Computed values

## aminated (001)-oriented monoclinic HfO2 with surface densities of 3.8 nm⁻² for bridging NH2 and 3.8 nm⁻² for bridging OH, C atom (in C5HF6O2; bonded to 3 F and C; one of 2 alike) of reacted hexafluoroacetylacetone (enol) (split into C5HF6O2 (on Hf) and H (on O)), adsorption density 0.95 nm⁻²
r2SCAN+rVV10 results
remark: the surface is metastable, as it has a lower form; other products may be lower
r(C-F): 1.34 Å
length of the C–C bond: 1.54 Å
height relative to the topmost heavy atom of the surface before adsorption: 4.3 Å